{"formula": "zircon-type ZrSiO₄", "case": "La incorporated on the Zr sublattice, charge 0, spin 1/2, about C1 symmetry, nucleus: La with 8 O at 2.32 to 2.48 Å, part of the defect, 4.87 Å from the atom with the most spin", "xc": "PBEsol on HSE06 geometries", "remark": "the defect's images may have set the spin's place; the isotropic part lacks core polarization", "¹³⁹La Fermi contact hyperfine coupling [MHz]": 5.14, "¹³⁹La dipolar hyperfine term A_dip (A∥ = A_iso + 2A_dip) [MHz]": 14.6}
{"formula": "hexagonal La2O3", "sg": "P-3m1", "case": "Cu on La's site, charge +2, spin 1, about C1 symmetry, nucleus: La with 7 O at 2.34 to 2.81 Å, 2.72 Å from the atom with the most spin, mean of 2 alike", "xc": "r2SCAN on HSE06 geometries", "remark": "a lower, rearranged state exists; the isotropic part lacks core polarization", "¹³⁹La Fermi contact hyperfine coupling [MHz]": -6.66, "¹³⁹La dipolar hyperfine term A_dip (A∥ = A_iso + 2A_dip) [MHz]": -0.65}
{"formula": "monoclinic ZrO2", "sg": "P21/c", "case": "La on Zr's site next to interstitial H, charge +1, spin 1/2, about C1 symmetry, nucleus: La with 7 O at 2.29 to 2.45 Å and 1 H at 2.86 Å, part of the defect, 2.35 Å from the atom with the most spin", "xc": "DD-PBE0 on HSE06 geometries", "remark": "a lower, rearranged state exists; the isotropic part lacks core polarization", "¹³⁹La Fermi contact hyperfine coupling [MHz]": 119, "¹³⁹La dipolar hyperfine term A_dip (A∥ = A_iso + 2A_dip) [MHz]": 40.6}